DFT results

PBEsol gives the Σ17 (334)[1-10] symmetric tilt grain boundary in CsCl-type RuAl (remark: not checked against measurements) an excess energy of the grain boundary per unit area of 1.637 J m-2.
r2SCAN predicts that the Σ3 [1-10] (55-4)/(-1-18) asymmetrical tilt grain boundary in bcc molybdenum (remark: this method missed its lab check) has an excess energy of the grain boundary per unit area of 1.198 J m-2 and an area-normalized excess volume of 0.13 Å.
RPBE predicts that the Σ31 (651)[-111] symmetric tilt grain boundary in fcc Cu (remark: the same calculation in r2SCAN missed its lab check) has an excess energy of the grain boundary per unit area of 0.645 J m-2.
r2SCAN gives the Σ19 (116)[1-10] symmetric tilt grain boundary in fcc Ir (remark: this method missed its lab check; may include another fault beside the boundary; may depend on the cell's size) an excess energy of the grain boundary per unit area of 1.715 J m-2 and an area-normalized excess volume of 0.32 Å.
RPBE predicts that the Σ33 (714)[11-2] CSL symmetric tilt grain boundary in Al (fcc) (remark: the same calculation in r2SCAN missed its lab check) has an excess energy of the grain boundary per unit area of 0.501 J m-2.
r2SCAN predicts that the Σ53 (950)[001] symmetric tilt grain boundary in bcc W (remark: this method missed its lab check) has an excess energy of the grain boundary per unit area of 2.915 J m-2 and an area-normalized excess volume of 0.32 Å.